Calculated properties

Crystal; Case; Theory; Remark; Result
HfCp(NMe2)3 adsorbed on bare CoSi2(111), ending in a Si-Co-Si trilayer; coverage 0.91 per nm², intact; r2SCAN+rVV10; partly dissociated, with a bond stretched by over 18%; "closest bonding distance of adsorbate Hf to surface Si 3.26 angstrom; closest bonding distance of adsorbate Hf to surface Co 3.20 angstrom; largest change in Hf–C bond distance upon adsorption 1.791 angstrom; largest change in Hf–N bond distance upon adsorption 0.235 angstrom; largest C-C bond length change, adsorbed minus free molecule 0.048 angstrom"
Hf(cyclo[CCHCHCHCH])CpCl2 adsorbed on Si-terminated HfSi(210) (axes b < c < a); -; rev-vdW-DF2; an adsorbate's ring lies on the surface, and has nearly left its metal; "shortest interfacial Hf–Si bond, adsorbate Hf to surface Si 2.78 angstrom; d_min(Hf_ads-Hf_surf) 3.48 angstrom; shortest interfacial C–Si bond, adsorbate C to surface Si 2.03 angstrom; shortest interfacial C–Hf bond, adsorbate C to surface Hf 2.40 angstrom; shortest interfacial Cl–Hf bond, adsorbate Cl to surface Hf 2.57 angstrom; maximum Hf-C bond length within the adsorbate 2.50 angstrom"